Simulation summary

DFT-r2SCAN gives U2OsC2 in I4/mmm (remark: doubtful) a spin polarization near E$_F$ of 58.37 %.

r2SCAN+D3(BJ) predicts that C$_9$H$_9$ClN$_2$O$_2$ in P$\bar{1}$, No. 2 (+1.6% biaxial strain in the (001) plane) has a CBM effective mass of 2.66 m₀.

rev-vdW-DF2 gives TaW$_7$ in Cmmm, No. 65 an average volume per atom of 16 Å³ per atom.

r2SCAN+SOC gives Ti$_6$AgIn in Pm$\bar{3}$, No. 200 (at 1.5 GPa) an average volume per atom of 17 Å³ per atom.

DFT-PBEsol gives Zr$_3$InN in Pm$\bar{3}$m, No. 221 (-2% uniaxial strain along [001]) a theoretical VBM–CBM gap of 0.0 eV.

DFT-r2SCAN gives GdCuF$_6$ in R$\bar{3}$m, No. 166 a lowest Γ-point phonon frequency excluding acoustic modes (imaginary reported as negative) of -96.29 cm^-1.

DFT-r2SCAN predicts that NiZr4N5 in I4/m has a magnetic moment per atom of 0.2 Bohr magnetons per atom.

HSE06+D3 gives C$_2$F$_6$Se in P2$_1$/m, No. 11 (at 3 GPa) a theoretical minimum vertical band gap of 4.422 eV.